First-principles data

Q: What does HSE06 on r2SCAN geometries give for an In atom (bonded to 5 O at 2.08 to 2.27 Å) in In-Ga-Zn oxide (amorphous, 2:1:2 metal atomic ratio) (quenched structure 7, no defects) (remark: such values missed their lab check, which had only other elements; a learned potential made the glass)?
A: The indium-115 quadrupolar coupling C_Q is 134 MHz.